First-principles data

According to r²SCAN+rVV10 shifted to the HSE06 gap, Dy$_3$NTe$_3$ (space group P2$_1$/c) has a refractive index n (λ → ∞) of 2.89, a clamped-ion dielectric permittivity ε(∞) of 8.36, a refractive index at 589 nm of 3.50, a long-wavelength Δn of 0.164, a birefringence at a wavelength of 589 nm of 0.584 and a direct absorption onset at α = 1 μm⁻¹ of 2.10 eV.

According to r²SCAN+rVV10 shifted to the HSE06 gap, Rb3Mg2PaSe6 (space group C2/m) has a refractive index n (λ → ∞) of 2.24, a clamped-ion dielectric permittivity ε(∞) of 5.02, a refractive index at 589 nm of 2.38, a long-wavelength Δn of 0.097, a birefringence at a wavelength of 589 nm of 0.145 and an Abbe value of 11.

According to r²SCAN shifted to the HSE06 gap, SrLa2PtO5 (space group P4/mbm) has a refractive index n (λ → ∞) of 2.20, a clamped-ion dielectric permittivity ε(∞) of 4.83, a refractive index at 589 nm of 2.26, a long-wavelength Δn of 0.024, a birefringence at a wavelength of 589 nm of 0.029 and an Abbe value of 25.

At the r²SCAN+rVV10 shifted to the HSE06 gap level, C$_{15}$H$_{12}$F$_3$N$_3$ (space group P$\bar{1}$) shows a refractive index n (λ → ∞) of 1.85, a clamped-ion dielectric permittivity ε(∞) of 3.41, a refractive index at 589 nm of 1.95, a long-wavelength Δn of 0.646, a birefringence at a wavelength of 589 nm of 0.826 and a direct absorption onset at α = 1 μm⁻¹ of 3.17 eV.

At the r²SCAN+rVV10 shifted to the HSE06 gap level, K$_3$H$_2$At$_3$ (space group P$\bar{1}$) shows a refractive index n (λ → ∞) of 1.76, a clamped-ion dielectric permittivity ε(∞) of 3.10, a refractive index at 589 nm of 1.81, a long-wavelength Δn of 0.033, a birefringence at a wavelength of 589 nm of 0.036 and an Abbe value of 20.

According to r²SCAN+rVV10 shifted to the HSE06 gap, KBeGaBr$_4$ (space group P2$_1$/m) has a refractive index n (λ → ∞) of 1.91, a clamped-ion dielectric permittivity ε(∞) of 3.64, a refractive index at 589 nm of 1.96, a long-wavelength Δn of 0.035, a birefringence at a wavelength of 589 nm of 0.041 and an Abbe value of 23.

According to r²SCAN shifted to the HSE06 gap, CuHPO$_4$ (space group R$\bar{3}$) has a refractive index n (λ → ∞) of 1.61, a clamped-ion dielectric permittivity ε(∞) of 2.61, a refractive index at 589 nm of 1.64, a long-wavelength Δn of 0.025, a birefringence at a wavelength of 589 nm of 0.029 and an Abbe value of 37.

At the r²SCAN+U shifted to the HSE06 gap level, W$_4$O$_4$(PO$_4$)$_5$ (space group Cc) shows a refractive index n (λ → ∞) of 1.89, a clamped-ion dielectric permittivity ε(∞) of 3.57, a refractive index at 589 nm of 1.95, a long-wavelength Δn of 0.060, a birefringence at a wavelength of 589 nm of 0.072 and a direct absorption onset at α = 1 μm⁻¹ of 1.30 eV.

According to r²SCAN shifted to the HSE06 gap, AgMgPdF$_6$ (space group C2/c) has a refractive index n (λ → ∞) of 1.97, a clamped-ion dielectric permittivity ε(∞) of 3.89, a refractive index at 589 nm of 1.98, a long-wavelength Δn of 0.246, a birefringence at a wavelength of 589 nm of 0.586 and a direct absorption onset at α = 1 μm⁻¹ of 1.74 eV.

At the r²SCAN shifted to the HSE06 gap level, MgHg(SeO$_4$)$_2$ (space group C2/m) shows a refractive index n (λ → ∞) of 1.78, a clamped-ion dielectric permittivity ε(∞) of 3.17, a refractive index at 589 nm of 1.81, a long-wavelength Δn of 0.059, a birefringence at a wavelength of 589 nm of 0.064 and an Abbe value of 38.

At the r²SCAN+rVV10 shifted to the HSE06 gap level, BaGd$_2$Se$_4$ (space group Pnma) shows a refractive index n (λ → ∞) of 2.51, a clamped-ion dielectric permittivity ε(∞) of 6.30, a refractive index at 589 nm of 2.71, a long-wavelength Δn of 0.059, a birefringence at a wavelength of 589 nm of 0.084 and a direct absorption onset at α = 1 μm⁻¹ of 2.73 eV.

At the r²SCAN shifted to the HSE06 gap+SOC level, RaMg$_2$Bi$_2$ (space group P$\bar{3}$m1) shows a refractive index n (λ → ∞) of 3.54, a clamped-ion dielectric permittivity ε(∞) of 12.5, a refractive index at 589 nm of 3.92, a long-wavelength Δn of 0.055, a birefringence at a wavelength of 589 nm of 0.551 and a direct absorption onset at α = 1 μm⁻¹ of 0.55 eV.

At the r²SCAN+U shifted to the HSE06 gap level, Sr2NiRhO6 (space group P21/c) shows a refractive index n (λ → ∞) of 3.14, a clamped-ion dielectric permittivity ε(∞) of 9.88, a refractive index at 589 nm of 3.23, a long-wavelength Δn of 0.044, a birefringence at a wavelength of 589 nm of 0.644 and a direct absorption onset at α = 1 μm⁻¹ of 1.36 eV.

According to r²SCAN+U shifted to the HSE06 gap, NiTiO3 (space group R3c) has a refractive index n (λ → ∞) of 2.26, a clamped-ion dielectric permittivity ε(∞) of 5.12, a refractive index at 589 nm of 2.35, a long-wavelength Δn of 0.118, a birefringence at a wavelength of 589 nm of 0.133 and an Abbe value of 21.

At the r²SCAN shifted to the HSE06 gap level, Cd2Ti3O8 (space group C2/m) shows a refractive index n (λ → ∞) of 2.17, a clamped-ion dielectric permittivity ε(∞) of 4.71, a refractive index at 589 nm of 2.24, a long-wavelength Δn of 0.107, a birefringence at a wavelength of 589 nm of 0.120 and an Abbe value of 23.

According to r²SCAN shifted to the HSE06 gap, Li$_3$OsCl$_8$ (space group C222) has a refractive index n (λ → ∞) of 2.09, a clamped-ion dielectric permittivity ε(∞) of 4.38, a refractive index at 589 nm of 2.32, a long-wavelength Δn of 0.174, a birefringence at a wavelength of 589 nm of 0.329 and a direct absorption onset at α = 1 μm⁻¹ of 1.52 eV.

According to r²SCAN shifted to the HSE06 gap, Li3Pm2DyS6 (space group C2/m) has a refractive index n (λ → ∞) of 2.34, a clamped-ion dielectric permittivity ε(∞) of 5.48, a refractive index at 589 nm of 2.47, a long-wavelength Δn of 0.101, a birefringence at a wavelength of 589 nm of 0.121 and an Abbe value of 14.

According to r²SCAN+U shifted to the HSE06 gap, Ac$_3$Al$_2$TiO$_9$ (space group C2/m) has a refractive index n (λ → ∞) of 2.05, a clamped-ion dielectric permittivity ε(∞) of 4.22, a refractive index at 589 nm of 2.09, a long-wavelength Δn of 0.012, a birefringence at a wavelength of 589 nm of 0.012 and a direct absorption onset at α = 1 μm⁻¹ of 2.63 eV.

At the r²SCAN+rVV10 shifted to the HSE06 gap level, C$_{12}$H$_8$AgF$_3$N$_2$O$_4$S (space group P$\bar{1}$) shows a refractive index n (λ → ∞) of 1.72, a clamped-ion dielectric permittivity ε(∞) of 2.98, a refractive index at 589 nm of 1.77, a long-wavelength Δn of 0.228, a birefringence at a wavelength of 589 nm of 0.259 and an Abbe value of 23.

At the r²SCAN shifted to the HSE06 gap level, monoclinic RuAg2F6 (space group C2/m) shows a refractive index n (λ → ∞) of 1.82, a clamped-ion dielectric permittivity ε(∞) of 3.31, a refractive index at 589 nm of 1.89, a long-wavelength Δn of 0.043, a birefringence at a wavelength of 589 nm of 0.053 and a direct absorption onset at α = 1 μm⁻¹ of 2.50 eV.

According to r²SCAN shifted to the HSE06 gap+SOC, In$_3$SbTe$_6$ (space group P2$_1$/m) has a refractive index n (λ → ∞) of 4.53, a clamped-ion dielectric permittivity ε(∞) of 20.6, a refractive index at 589 nm of 4.00, a long-wavelength Δn of 0.561, a birefringence at a wavelength of 589 nm of 0.474 and a direct absorption onset at α = 1 μm⁻¹ of 0.50 eV.

At the r²SCAN+rVV10 shifted to the HSE06 gap level, C$_{30}$H$_{40}$CoN$_6$ (space group P$\bar{1}$) shows a refractive index n (λ → ∞) of 1.69, a clamped-ion dielectric permittivity ε(∞) of 2.86, a refractive index at 589 nm of 1.72, a long-wavelength Δn of 0.160, a birefringence at a wavelength of 589 nm of 0.173 and an Abbe value of 33.

At the r²SCAN shifted to the HSE06 gap level, K(F$_2$)$_2$(HF$_2$) (space group C2/m) shows a refractive index n (λ → ∞) of 1.44, a clamped-ion dielectric permittivity ε(∞) of 2.07, a refractive index at 589 nm of 1.46, a long-wavelength Δn of 0.440, a birefringence at a wavelength of 589 nm of 0.495 and a direct absorption onset at α = 1 μm⁻¹ of 4.95 eV.

According to r²SCAN+rVV10 shifted to the HSE06 gap, Cs$_3$Rb(SeO$_3$)$_2$ (space group P$\bar{3}$m1) has a refractive index n (λ → ∞) of 1.69, a clamped-ion dielectric permittivity ε(∞) of 2.85, a refractive index at 589 nm of 1.71, a long-wavelength Δn of 0.074, a birefringence at a wavelength of 589 nm of 0.079 and an Abbe value of 43.